| Formula | Space group | Functional | Interband ε2 (3 eV) | Interband ε2 (5 eV) |
|---|---|---|---|---|
| NbFeIrAl | F-43m | DFT-r2SCAN | 26 | 13 |